Calculated properties

## K₂Sb₄S₇ in C2/c, (110)-oriented surface
r2SCAN+rVV10 results
γ_surf: 0.31 J/m2

## ScPd in Pm3̄m, (111)-oriented surface
PBEsol results
γ_surf: 1.54 J/m2

## Chevrel phase CaMo₆S₈, (213̄1)-oriented surface
r²SCAN results
remark: perhaps lowered by a distortion
γ_surf: 0.60 J/m2

## ZnZr6N3 in P21/m, (10-1) surface
r²SCAN results
γ_surf: 1.83 J/m2

## Ca₄As₂Te in I4̄2d, (211)-oriented surface
r2SCAN+rVV10 results
γ_surf: 0.85 J/m2

## BiInS₂ in Cmcm, (111)-oriented surface
r2SCAN+rVV10 results
γ_surf: 0.35 J/m2

## Mg in P4₁32, (111)-oriented surface
r2SCAN+rVV10 results
γ_surf: 0.78 J/m2
experiment: Mg (P63/mmc): mean surface energy 0.79 J/m²

## Hf2In2AlC4 in P63/mmc, (0001) surface
r²SCAN results
γ_surf: 0.20 J/m2

## ScTaN₂ in P6₃/mmc, (0001)-oriented surface
r²SCAN results
γ_surf: 3.19 J/m2

## Sc₂InS₄ in Fd3̄m, (111)-oriented surface
r²SCAN results
γ_surf: 0.45 J/m2

## alpha-Hg in R-3m, (21-31) surface
r2SCAN+rVV10 results
remark: perhaps lowered by a distortion
γ_surf: 0.50 J/m2

## Y₆Se₃S₂ in R3̄m, (011̄5)-oriented surface
r²SCAN results
γ_surf: 0.87 J/m2

## Ta₂W₄Mo in R3̄m, (112̄0)-oriented surface
r²SCAN results
γ_surf: 3.31 J/m2

## Ca2Ga2O5 in Ima2, (010) surface
r2SCAN+rVV10 results
γ_surf: 1.46 J/m2

## Fe₆Co in R3̄m, (011̄8)-oriented surface
r²SCAN results
γ_surf: 2.73 J/m2

## monoclinic FeGe, (110)-oriented surface
r²SCAN results
γ_surf: 1.26 J/m2